compound & symmetry & system & functional & remark & result & experimental value \\
\hline
tetragonal BaLaFeO$_{4}$ & No. 107 & (101)-oriented surface & r²SCAN & - & surface formation energy 0.91 J m⁻² & - \\
ZrCoBe & Pnma & - & r²SCAN & - & density ρ 6.54 g/cc; energy relative to the most stable decomposition products 45 meV per atom; energy of cohesion 4.99 eV/atom; N(E$_{F}$) 0.56 per eV per atom & - \\
triclinic Sc$_{4}$Ti$_{3}$O$_{12}$ & No. 2 & - & HSE06 & - & κ$_{ph}$ at 300 K along the most thermally conductive direction, from the BTE at the HSE06 level 3.66 W/(m·K) & - \\
hexagonal Mg$_{2}$ZnBN$_{3}$ & No. 194 & - & r²SCAN & - & V/N 12.1 Å^3/atom & - \\
trigonal Se & No. 152 & - & r²SCAN & - & density ρ 4.48 g/cc; energy relative to the most stable decomposition products 0 meV per atom; energy of cohesion 2.53 eV/atom & density 4.79 g/cm³ (hexagonal (metallic)), cohesive energy 227.2 kJ/mol (sublimation enthalpy at 298 K) \\
hexagonal Er$_{3}$Pd$_{2}$CuIn$_{3}$ & No. 189 & - & linear response in r2SCAN & - & electron-phonon coupling parameter λ$_{el}$-ph 0.46 & - \\
orthorhombic HoNiC$_{2}$ & No. 38 & - & r²SCAN & 4f moments left out & magnetic moment 0.00 μB/atom & - \\
fluorite-type SrCl$_{2}$ & - & - & rev-vdW-DF2 & - & formation enthalpy -2.72 eV/atom & formation enthalpy -829.4 kJ/mol \\
TaN & P-62m & - & the Boltzmann equation for a metal (on r2SCAN's electron-phonon coupling, with PBEsol's spin-orbit correction) & - & electron mean free path at 300 K 32.1 nm; phonon-limited electrical resistivity at 300 K 12.14 μΩ·cm; r2SCAN resistivity of a square wire of width 8 nm at 300 K, including any spin-orbit correction 31.3 μΩ·cm; r2SCAN Drude scattering time τ of electrons at 300 K, including any SOC correction 39.4 fs; ratio of worst-direction to best-direction resistivity in r2SCAN, after any SOC correction 1.03; phonon-limited resistivity at 300 K along the most conductive direction (r2SCAN, with any spin-orbit correction) 12.04 μΩ·cm & resistivity 128 μΩ cm (ε) \\
Sr2Pd6As5 & I4/mmm & - & r²SCAN & - & formation enthalpy -0.72 eV/atom & - \\
Ag2AlBS4 & I-4 & - & an optimally tuned hybrid with spin-orbit coupling & - & calculated energy band gap 3.70 eV & - \\
Mn3Ni & P63/mmc & - & r2SCAN+DMFT at 600 K with a fixed double counting, paramagnetic, with an assumed rate for phonons & - & thermoelectric power calculated within DMFT at 600 K -2.2 uV/K & - \\
HoGeSi & Cmcm & - & r²SCAN & - & width of the spectral range with hyperbolic behavior 0.00 eV; chroma in the L*a*b* color space 3; CIE L* 76; colour coordinate a* 3; CIE b* 1; smallest eigenvalue of the plasma frequency tensor 2.93 eV & - \\
rhombohedral CdGaSbTe & No. 160 & (10$\bar{1}$4)-oriented surface & r²SCAN & - & surface formation energy 0.51 J m⁻² & - \\
monoclinic MnAsO$_{4}$ & No. 14 & - & derived from displacements and Berry phases for the dielectric response (r2SCAN+U) & - & lowest IR-active phonon frequency 93 cm-1 & - \\
tetragonal MgHgTe$_{2}$ & No. 122 & temperature: 600, bands: hse06, carriers: holes, doping: 19 & perturbation theory (r2SCAN) & - & high-frequency dielectric constant ε$_{∞}$ used in the AMSET calculation 7.6 & - \\